Within r2SCAN+rVV10, Ag4Cl5 [P-1] is found to have a density of states at the Fermi energy of 0.57 per eV per atom.
Within r2SCAN+rVV10, AcSCl [P21/c] is found to have an electron effective mass m* of 1.90 m₀.
Within DFT-r2SCAN, BLi3N2 [P42/mnm] is found to have a conduction-band density-of-states effective mass of 1.7 m₀, an effective DOS Nc (T = 300 K) of 5.8e+19 per cm³, an energy separation to the next conduction band of 0.00 eV, an effective mass of holes of 1.5 m₀, a density of states effective mass of holes of 5.4 m₀ and an effective valence band density of states (300 K) of 3.1e+20 per cm³.
Within DFT-r2SCAN, AuHfZn3 [Pnma] is found to have a D(EF) with spin-orbit interaction of 0.38 per eV per atom.
Within r2SCAN+rVV10, BaLa3Se4 [Cmmm] is found to have an absorption cross section per unit volume of a small sphere in water from 400 to 700 nm of 20 μm²/μm³ and an absorption cross section per unit volume of a small sphere in water from 700 to 1350 nm of 29 μm²/μm³.
BaS2Sn [Pmc21] was studied in r2SCAN + spin-orbit coupling, where its spin splitting ΔEVB equals 5 meV, its linear-in-k valence-band spin-splitting parameter equals 0.23 eV Å, its spin-splitting energy ΔE (CB) equals 17 meV and its coefficient α of the linear-in-k spin splitting in the conduction band equals 0.51 eV Å.
Ge2LaPd2 [I4/mmm] was studied in DFT-r2SCAN, where its R(450 nm) equals 35 %, its R(550 nm) equals 43 %, its R(633 nm) equals 44 % and its R(650 nm) equals 48 %.
Within r2SCAN+rVV10 shifted to the HSE06 gap, C9H14N2O2S2 [P-1] is found to have a long-wavelength refractive index of 1.75, an optical dielectric constant of 3.06, a n at 589 nm of 1.79, a Δn (long-wavelength limit) of 0.236, an optical anisotropy Δn (589 nm) of 0.274 and a V-number of 23.
Zr2NiSb [P21/m] was studied in DFT-r2SCAN, where its partial DOS of Zr 4d states at EF per eV and Zr atom equals 0.97, its partial DOS of Ni 3d states at EF per eV and Ni atom equals 0.61, its partial DOS of Sb 5s states at EF per eV and Sb atom equals 0.009 and its partial DOS of Sb 5p states at EF per eV and Sb atom equals 0.11.
Within r2SCAN+U, FeAl2O4 [Imma] is found to have a me* along c of 0.39 m₀, an effective mass of electrons along the crystallographic b axis of 0.41 m₀ and an electron m* (∥ a) of 0.42 m₀.
AuBa2Sr6 [Fm-3m] was studied in DFT-r2SCAN, where its magnetisation μ0M equals 0.006 T.
Within DFT-r2SCAN, Ca3Ni4Si4 [I-43m] is found to have a number of 3d electrons per nickel atom in filled states of 8.9, a Ni 3d-band center vs. EF (occupied states) of -2.48 eV, a number of 3p electrons per silicon atom in filled states of 3.4 and a Si 3p-band center vs. EF (occupied states) of -3.11 eV.
AgCLa2Ru [P4/mmm] was studied in DFT-r2SCAN, where its Ru quadrupolar coupling magnitude equals 326 MHz, its highest Ru NQR frequency equals 97.7 MHz, its principal EFG component Vzz at the C site equals -3.62 ×10²¹ V/m² and its ηQ(C) equals 0.00.
Within r2SCAN+rVV10, C16H15BrN2O2 [P21] is found to have an energy above the convex hull of 285 meV atom⁻¹, an atomization energy per atom of 4.94 eV atom⁻¹ and a density of 1.70 g/cc.
FeMnPd6 [P4/mmm] was studied in DFT-r2SCAN, where its enthalpy of formation equals -0.26 eV atom⁻¹.
Pd2RhY6 [Immm] was studied in DFT-r2SCAN, where its R(450 nm) equals 50 %, its R(550 nm) equals 56 %, its R(633 nm) equals 56 % and its R(650 nm) equals 56 %.